Calculated properties

Calculations on Al on Si's site in ZrSiO4 in I41/amd (charge 0, spin 1/2, about Cs symmetry, nucleus: Si with 4 O at 1.62 to 1.63 Å, 3.55 Å from the atom with the most spin, mean of 2 alike) with DD-PBE0 on HSE06 geometries (remark: a lower, rearranged state exists) yield an integrated spin magnetization in the atom's Voronoi volume of 0.000 electrons.

With LAK on r2SCAN geometries, we obtain for an In atom (bonded to 6 O and 1 H; to 6 O without the defect; 2.07 Å from the defect) at an O vacancy holding two H (charge 0; as two H on metals; the missing O was bonded to 2 In and 2 Zn; nearest metals Zn at 2.0 Å, In at 2.1 Å, Zn at 2.5 Å, In at 2.7 Å and In at 3.4 Å) in amorphous indium-zinc oxide (1:1 In:Zn) (remark: such values missed their lab check, which had only other elements; a learned potential made the glass; the structure isn't a minimum in HSE06) a C_Q(¹¹⁵In) of -228 MHz.

Calculations on Ir(CH₂CHCHCH)_ads on iridium (100) with RPBE//rev-vdW-DF2 (remark: the same calculation in rev-vdW-DF2 missed its lab check) yield a ΔE_f (vs. Ir(s), CH₄(g), H₂(g)) of 4.47 eV.

Calculations on a Zn atom (bonded to 4 O; to 5 O without the defect; 2.94 Å from the defect) at an O vacancy (charge +2; the missing O was bonded to 2 In and 2 Zn; nearest metals In at 2.4 Å, Zn at 2.5 Å, Zn at 2.7 Å, In at 2.8 Å and Zn at 2.9 Å) in amorphous indium-zinc oxide (1:2 In:Zn) with DFT (r2SCAN) (remark: such values missed their lab check; a learned potential made the glass; includes a lasting rearrangement of the glass) yield a ⁶⁷Zn quadrupolar coupling constant C_Q of 19.7 MHz and an EFG tensor asymmetry of 0.47.

With r2SCAN+rVV10, we obtain for the ligand transfer F* + Ga(NMe2)3 → NMe2* + GaF(NMe2)2, which hands NMe2 to a top Ga atom (originally bonded to 3 F and 2 O) on fluorinated β-Ga2O3(010), with 11.6 F per nm² (1.37 nm² cell) (remark: the surface is metastable, as it has a lower form) a ZPE correction to the activation energy from the adsorbed state of -0.01 eV, a zero-point vibrational energy correction to the TS energy, with separated reactants as the zero of energy of 0.00 eV, a ZPE correction to E_ads before reaction of 0.01 eV and a ZPE correction to the reaction energy (separated reactants → separated products) of -0.01 eV.

With r2SCAN+rVV10//rev-vdW-DF2, we obtain for the reaction Al(CH3)3* → Al(CH3)2* + CH3* on Al/Ni-terminated NiAl(110) precovered with 3.2 CH2CHCH2 per nm² (0.94 nm² cell) (remark: this method puts whole depositions too far uphill) an energy change of the surface reaction, each species adsorbed on its own of -0.28 eV.

Calculations on the gas-phase dissociative electron attachment e⁻ + SnCl3(hfac) → SnCl3⁻ + hfac (hfac: hexafluoroacetylacetonato) with B2GP-PLYP-D3(BJ)//ωB97X-D3(BJ) (remark: not checked against measurements) yield a thermodynamic energy threshold E_thr at 0 K of -0.91 eV.

Calculations on H diffusion along the coincidence interface of Mo(110) with Ti-terminated TiN(111) (14:13 surface unit cells, twist angle 0.8°, in-plane strain in TiN of 0.2% and -2.7%) with DFT (r2SCAN) (remark: this method missed its lab check; an idealized interface) yield an energy difference between substitutional H and the most stable state of H there of 2.61 eV and an energy of the H interstitial relative to the lowest-energy H configuration there of 0.00 eV.

Calculations on the gas-phase formation of TaH₃(CH₃O)₂ and CH₃OH from TaH₂(CH₃O)₃ and H₂ by protonolysis with PW6B95-D3(BJ)//ωB97X-D3(BJ) (remark: the same calculation in ωB97M-V missed its lab check on transition metals' reaction enthalpies) yield a reaction enthalpy ΔH_r (298 K) of 137.9 kJ mol⁻¹.

With DFT (r2SCAN), we obtain for an O dangling bond with a single Ge back-bond near the GeO₂/Ge(110) interface (1.8 Å into the amorphous GeO2 from interface 1, total charge 0, reaction: O-H → bare O + H in a nearby bond) (remark: one path at one site in one model; not checked against measurements) a forward reaction barrier of 2.86 eV, a reverse barrier of 0.83 eV and a reaction energy ΔE_r (E_FS − E_IS) of 2.02 eV.

Calculations on Si on B's site next to a vacancy of B in BN in F-43m (in its lowest form at each charge) with DD-r2SCAN (remark: not checked against measurements) yield a lowest of the three principal elastic dipole components, charge -1, Fermi level pinned to the VBM (positive = lattice dilation) of 12.8 eV, an intermediate principal value of the elastic dipole tensor (positive = expansive) for charge state -1, Fermi level at the VBM of 24.4 eV and a largest elastic dipole eigenvalue at charge -1, Fermi energy at the valence-band maximum (positive if the lattice expands) of 25.3 eV.

With r2SCAN + harmonic transition-state theory, we obtain for a Si dangling bond (backed by two Si and one Ge, a centre of the Pb family) near the interface of SiO2 on Si0.5Ge0.5(001) strained to Si (0.9 Å into the Si0.5Ge0.5 from interface 1, total charge 0, reaction: Si-H → H in one of that atom's back bonds) (remark: one path at one site in one model; only H's modes are counted, with one too many at the saddle; no tunnelling; the same calculation in HSE06 missed its lab check) a forward kinetic isotope effect, k_H/k_D, at 125 °C of 1.0 and a forward kinetic isotope effect, k_H/k_D, at 400 °C of 1.0.

Calculations on a w-AlN(0001) capacitor (Pt(111) electrodes, shorted, V = 0) (8 cation planes thick, fcc Pt strained to fit the film, abrupt single-domain model, with 1 N removed and 1 O added for each outermost cation at its top interface, polarized toward the top interface) with PBEsol on r2SCAN+rVV10 geometries (remark: the same calculation in HSE06 missed its lab check; an electrode reconstructed) yield an electron SBH at the interface on the tail side of the polarization vector of 2.90 eV, an n-type SBH (polarization into the interface) of 0.50 eV, a p-type Schottky barrier with polarisation pointing away from the interface of 1.24 eV and an E_F − E_V at the interface that the polarisation points towards of 3.64 eV.

Calculations on an O atom (bonded to 2 Ga and 1 Zn; 2.54 Å from the defect) at an O vacancy holding one H (charge -1; as H on metal; the missing O was bonded to 3 Ga and 1 Zn; nearest metals Ga at 1.5 Å, Ga at 1.8 Å, Zn at 2.2 Å, Ga at 2.4 Å and Zn at 3.4 Å) in amorphous In-Ga-Zn-O (In:Ga:Zn = 1:4:1) with HSE06 on r2SCAN geometries (remark: such values missed their lab check; a learned potential made the glass; it may ionize in a larger cell; metals trap two of the electrons, and in HSE06 such forms are almost never as stable as charge +1) yield a ¹⁷O quadrupolar coupling constant C_Q of 5.83 MHz.

With RPBE, we obtain for a single Rh adatom at an A step (with a square microfacet) of Os(0001) a ΔE(terrace → step foot) of -1.160 eV.

With DFT (r2SCAN), we obtain for an H atom (neighbours In at 1.80 Å (which has 5 O), In at 1.93 Å (6 O); nearest O at 2.34 and 2.44 Å) at interstitial H (charge -1; as H on metal; nearest metals In at 1.8 Å, In at 1.9 Å, In at 2.9 Å, In at 3.2 Å and In at 3.3 Å) in amorphous indium-gallium oxide (3:1 In:Ga) (remark: such values missed their lab check, which had only other elements; a learned potential made the glass; usually not the lowest form at this charge) a nuclear quadrupole coupling constant C_Q of ²H of 0.082 MHz and an EFG tensor asymmetry of 0.02.